Simulation summary

1. Au2ZnGeTe4 (space group #82): PET-OMat-S (machine-learned potential) polycrystalline shear modulus in the Voigt-Reuss-Hill approximation 17.58 GPa, E_Hill 46.60 GPa, C11 60.44 GPa, C12 37.68 GPa, C13 36.98 GPa, C33 56.41 GPa
2. Cu3Ag3Sn2 (space group #11), (2,2) superlattice: HSE06 DOS within ~0.4 eV of EF 0.231 states/eV per atom
3. CrRu2Zn2 (space group I4/mmm): MACE-MPA-0 (machine-learned potential) polycrystalline shear modulus in the Voigt-Reuss-Hill approximation 70.92 GPa, E_Hill 185.5 GPa, C11 246.4 GPa, C12 115.2 GPa, C13 140.8 GPa, C33 174.9 GPa
4. Cu5In (space group #189): r2SCAN formation energy per atom 0.01 eV atom⁻¹
5. Y2AlSn2 (space group Immm): r2SCAN+D3(BJ) (remark: doubtful: it includes the strain energy of another functional's geometry) formation energy per atom -0.69 eV atom⁻¹
6. Rb6TeSe5 (space group #157): r2SCAN volume 40.9 Å3/atom
7. dirubidium manganese tetrachloride (Rb2MnCl4) (space group #139): r2SCAN (remark: not the ground state) magnetic moment per atom 0.71 μB per atom
8. Ba2CaMgPb2 (space group P21/c), 2 + 2 superlattice: r2SCAN (remark: doubtful: the gap is so narrow that the bands may be inverted) hole conductivity effective mass (directional harmonic mean) 0.242 m_0